1. NaFe2IO6 (R3, No. 146): DFT (PBEsol) stiffness matrix element C33 97.18 GPa, stiffness matrix element C44 15.19 GPa, maximum local spin moment 3.522 Bohr magnetons, isotropic Poisson ratio (VRH) 0.347, aggregate compressional wave velocity V_P 4.609 km s⁻¹, v_t (polycrystal) 2.233 km s⁻¹
2. Li2GaAlO4 (I-4, No. 82): r2SCAN meta-GGA average electron effective mass 0.45 m_0
3. BaAu2SiSe4 (I222): PET-MAD-S 1.6 (machine-learned potential) average volume per atom 27 Å3/atom
4. Sc4BS3 (Cmmm, No. 65): r2SCAN meta-GGA unit-cell edge length a 7.362 Å, lattice parameter b 10.31 Å, c-axis lattice parameter 3.619 Å, calculated density 3.466 g cm⁻³, mean distance to the closest neighbouring atom 2.494 Å
5. Rh5Ge3 (Cmmm, No. 65), lattice parameters set to Rh5Sn3 values: optB88-vdW density of states within about 0.2 eV of the Fermi energy 0.530 states/eV per atom
6. Al2BAs3 (I-4m2, No. 119), biaxially strained by +1.5% in the (001) plane, cell otherwise fixed: r2SCAN meta-GGA mean distance to the closest neighbouring atom 2.330 Å, d_min(As–first shell) 2.233 Å, distance from As to its farthest first-shell neighbor 2.440 Å
7. ScZrRuAu (P4mm): DFT (PBEsol) bulk modulus K 145 GPa
8. CaAuZn2 (R3m, No. 160): DFT (PBEsol) formation energy per atom -0.4 eV/atom
9. Cs5AgI4 (I4/mmm): HSE06 hybrid DFT calculated lowest direct band-gap energy E_dir 2.125 eV
10. Rb6OTe2 (Fm-3m, No. 225), lattice parameters set to Cs6OTe2 values: N12 (remark: without LO-TO splitting) highest phonon wavenumber at q = 0 (without LO–TO splitting) 265 cm⁻¹
11. Ta4Nb3W (P4/mmm): r2SCAN+rVV10 density of states within about 0.2 eV of the Fermi energy 1.222 states/eV per atom
12. Cu3VSSe3 (R3m, No. 160): r2SCAN+rVV10 formation energy per atom -0.6 eV/atom